DFT results

Task: estimate the MGGAC result for the (110) face of Nb2Rh2InSb (I-42d) (6.5 Å slab).
Answer: work function Φ 4.3 eV

Task: estimate the HSE result for a (010) film of Ta2NbP (about 14 Å thick (on the ordered crystal's own axes), with Mo for the outermost Nb).
Answer: work function Φ 4.7 eV

Q: What does LDA+U give for a (001) surface slab of SrMgZn (≈8-Å-thick layer, indices in the ordered crystal's lattice basis)?
A: The electronic DOS in a window of about ±0.2 eV centered on the Fermi energy is 0.751 states/eV per atom.

Task: estimate the r²SCAN+SOC result for a neutral interstitial hydrogen atom in BaPt2Zn2 (I4/mmm) (relative to the pure elements, supercell of 25 atoms) (remark: doubtful: it includes the strain energy of another functional's geometry).
Answer: defect formation enthalpy ΔH_f -0.3 eV